Calculated properties

Formula & Symmetry & Case & Method & Remark & Result \\
\hline
Ti$_{2}$NbVO$_{8}$ & Immm & ε$_{biax}$ = -2.4% in the (010) plane, all other strains zero & PET-OMat-S (machine-learned potential) & - & strain energy 23.71 meV per atom; average in-plane stress (tensile positive) -15.21 GPa \\
Sb$_{4}$S$_{3}$Te$_{3}$ & C2/m & (001)-plane biaxial strain: +2% & PBE+D3(BJ) & - & strain energy 4.139 meV per atom; average in-plane stress (tensile positive) 1.151 GPa \\
AlNbO$_{4}$ (aluminum niobate) & Cmmm & uniaxial [001] strain of +2% & DFT-LDA & - & strain energy 4.964 meV per atom; uniaxial stress σ (positive in tension) 8.011 GPa \\
HfZr$_{3}$O$_{8}$ & P$\bar{4}$m2 & uniaxial [110] strain of +1.6% & PET-OMat-S (machine-learned potential) & - & strain energy 3.551 meV per atom; uniaxial stress σ (positive in tension) 6.203 GPa \\
beta-silicon nitride & P6$_{3}$/m & (10$\bar{1}$0)-plane biaxial strain: -2% & DFT (PBEsol) & doubtful & strain energy 12.92 meV per atom \\
In8PAs7 & I-42m & +0.75% biaxial strain in the (110) plane & GFN1-xTB (tight binding) & - & strain energy 0.684 meV per atom; average in-plane stress (tensile positive) 0.544 GPa \\
chalcopyrite copper gallium diselenide & I$\bar{4}$2d & (001)-plane biaxial strain: +3% & r2SCAN+D3(BJ) & - & strain energy 9.774 meV per atom; average in-plane stress (tensile positive) 2.361 GPa \\
CoNiSi$_{4}$ & P4/mmm & uniaxial strain ∥ [100]: +1.5%, transverse dimensions constant & GFN1-xTB (tight binding) & - & strain energy 1.947 meV per atom; uniaxial stress σ (positive in tension) 2.664 GPa \\
MgZn$_{3}$O$_{4}$ & P3m1 & (0001)-plane biaxial strain: -1.2% & rigid-ion Morse (force field) & - & strain energy 1.932 meV per atom; average in-plane stress (tensile positive) -2.243 GPa \\
MgBi$_{2}$TiO$_{6}$ & R$\bar{3}$ & (0001)-plane biaxial strain: -3% & SevenNet-0+D3(BJ) (machine-learned potential) & - & strain energy 19.72 meV per atom; average in-plane stress (tensile positive) -8.891 GPa \\
Si (silicon) & C2/m & uniaxial strain ∥ [100]: +3.6%, transverse dimensions constant & PET-MAD-S 1.6 (machine-learned potential) & - & strain energy 11.69 meV per atom; uniaxial stress σ (positive in tension) 4.810 GPa \\
monoclinic ordered PdTe$_{0.5}$Se$_{0.5}$S & Pc, #7 & [001] axis strained uniaxially by +2.4% & DFT (PBEsol) & doubtful: it relaxed to a cell whose proportions differ from the given one's by over 8% & strain energy 0.313 meV per atom; uniaxial stress σ (positive in tension) 0.238 GPa \\
SnPbSeTe & P4/mmm & uniaxial [001] strain of +3% & PET-OMAD-S (machine-learned potential) & - & strain energy 8.880 meV per atom; uniaxial stress σ (positive in tension) 2.992 GPa \\
γ-P3N5 & Imm2 & -3.6% uniaxial strain along [001], other dimensions held & optB88-vdW & - & strain energy 7.991 meV per atom; uniaxial stress σ (positive in tension) -7.952 GPa \\
Au$_{3}$Ag$_{2}$In$_{2}$Bi$_{3}$ & C2/m & +1.5% [100]/[010] shear strain & DFT (PBEsol) & - & strain energy 0.379 meV per atom; σ$_{shear}$ 0.308 GPa \\
HfTiO$_{4}$ (hafnium titanate) & P2/c & uniaxial [001] strain of +0.5% & DFT (PBE) & - & strain energy 0.178 meV per atom; uniaxial stress σ (positive in tension) 1.192 GPa \\
epsilon-indium monoselenide & - & (0001)-plane biaxial strain: -1% & PBE+D3(BJ) & - & strain energy 1.742 meV per atom; average in-plane stress (tensile positive) -0.802 GPa \\
BaSrIrO$_{4}$ & I4mm & ε$_{biax}$ = +2.4% in the (001) plane, all other strains zero & SevenNet-l3i5 (machine-learned potential) & - & strain energy 12.79 meV per atom; average in-plane stress (tensile positive) 5.209 GPa \\
ZnGeN$_{2}$ (zinc germanium nitride) & P3m1 & (10$\bar{1}$0)-plane biaxial strain: +1.6% & PET-OMAD-S+D3(BJ) (machine-learned potential) & - & strain energy 5.292 meV per atom; average in-plane stress (tensile positive) 4.608 GPa \\
LiFe$_{6}$Ga$_{4}$ & R$\bar{3}$m & ε$_{biax}$ = -4.5% in the (0001) plane, all other strains zero & MACE-MPA-0 (machine-learned potential) & - & strain energy 60.06 meV per atom; average in-plane stress (tensile positive) -18.69 GPa \\
hcp silver & P6$_{3}$/mmc & (10$\bar{1}$0)-plane biaxial strain: +2.4% & EAM (force field) & - & strain energy 8.644 meV per atom; average in-plane stress (tensile positive) 3.307 GPa \\
In$_{2}$AlGaAsSb$_{3}$ & Amm2 & +5.4% [001]/[010] shear strain & MACE-MPA-0 (machine-learned potential) & - & strain energy 8.216 meV per atom; σ$_{shear}$ 1.542 GPa \\
Ge$_{3}$Si$_{3}$N$_{8}$ & P3 & (11$\bar{2}$0)-plane biaxial strain: +2% & DFT (PBEsol) & doubtful & strain energy 10.37 meV per atom \\
orthorhombic ordered Sn$_{0.5}$Ge$_{0.5}$ScSbS$_{4}$ & C222, #21 & (001) plane strained biaxially by +1.5% & DFT (PBEsol) & - & strain energy 2.868 meV per atom; average in-plane stress (tensile positive) 1.436 GPa \\
MgZnO2 & P-4m2 & +1.5% biaxial strain in the (001) plane, other dimensions held & DFT (PBE) & - & strain energy 4.184 meV per atom; average in-plane stress (tensile positive) 3.728 GPa \\
theta-aluminum oxide & - & (001)-plane biaxial strain: +3% & PET-OMat-S (machine-learned potential) & - & strain energy 21.45 meV per atom; average in-plane stress (tensile positive) 11.52 GPa \\
Pb$_{5}$Sn$_{5}$S$_{6}$Te$_{4}$ & Cm & (100)-plane biaxial strain: +2.4% & DFT (PBEsol) & - & strain energy 9.795 meV per atom; average in-plane stress (tensile positive) 2.200 GPa \\
KLaSn$_{2}$O$_{6}$ & P4/mmm & ε$_{biax}$ = +2.4% in the (001) plane, all other strains zero & DFT (PBEsol) & - & strain energy 16.37 meV per atom; average in-plane stress (tensile positive) 7.692 GPa \\
WRuO4 & Cmmm & +1% biaxial strain in the (010) plane & PET-MAD-S 1.6 (machine-learned potential) & - & strain energy 3.693 meV per atom; average in-plane stress (tensile positive) 5.341 GPa \\
Ge$_{2}$Al$_{2}$Te$_{5}$ & P$\bar{3}$m1 & ε$_{biax}$ = +2.4% in the (0001) plane, all other strains zero & rev-vdW-DF2 & - & strain energy 10.08 meV per atom; average in-plane stress (tensile positive) 2.346 GPa \\
Ti$_{3}$MoCo$_{2}$ & Fmm2 & uniaxial [100] strain of +3% & SevenNet-0 (machine-learned potential) & - & strain energy 3.654 meV per atom; uniaxial stress σ (positive in tension) 2.742 GPa \\
SiGe$_{3}$O$_{8}$ & Immm & (001)-plane biaxial strain: -2% & PET-OMat-S (machine-learned potential) & - & strain energy 16.00 meV per atom; average in-plane stress (tensile positive) -14.33 GPa \\